With r2SCAN+U, we obtain for CuCeFr2Cl6 [Fm-3m] a net magnetic moment of 0.10 μB per atom.
Calculations on MnTe [Pnma] with r2SCAN+rVV10 yield a net magnetic moment of 0.00 μB per atom.
With r2SCAN+U, we obtain for Cu2Ag2AsO6 [C2/m] a net magnetic moment of 0.00 μB per atom.
Calculations on AuLa2Ge2 [C2/m] with r²SCAN yield a net magnetic moment of 0.00 μB per atom.
With r2SCAN+U+rVV10, we obtain for VTl2LiBr6 [P-1] a net magnetic moment of 0.00 μB per atom.
With r²SCAN, we obtain for Al2Y13 [P-1] a net magnetic moment of 0.00 μB per atom.
With r²SCAN, we obtain for Ti4MnCu3 [P4/mmm] a net magnetic moment of 0.33 μB per atom.
Calculations on K3Rb2O3 [Cm] with r2SCAN+rVV10 yield a net magnetic moment of 0.12 μB per atom.